Q: What does r2SCAN give for an O atom (neighbours In at 2.16 Å (which has 6 O), In at 2.20 Å (4 O), In at 2.30 Å (6 O), In at 2.32 Å (6 O); 3.62 Å from the defect) at an O vacancy holding one H (charge 0; as H on metal; the missing O was bonded to 3 In and 1 Zn; nearest metals In at 2.0 Å, In at 2.1 Å, In at 2.4 Å, Zn at 2.5 Å and Zn at 3.5 Å) in a-In–Ga–Zn–O with cation ratio In:Ga:Zn = 2:1:1 (remark: not checked against measurements; a learned potential made the glass; it may ionize in a larger cell; this form is never the stable one in HSE06)?
A: The ¹⁷O isotropic hfcc is -71.3 MHz, the ¹⁷O hyperfine tensor eigenvalue closest to zero is -61.4 MHz, the ¹⁷O hyperfine tensor eigenvalue of second-largest magnitude is -62.0 MHz and the largest-magnitude principal component of the oxygen-17 hyperfine interaction is -90.6 MHz.